Simulation summary

Task: estimate the PBEsol result for ordered Mg<sub>0.2</sub>Hg<sub>0.2</sub>Zn<sub>0.6</sub>S in R3m.
Answer: calculated VBM–CBM gap 0.94 eV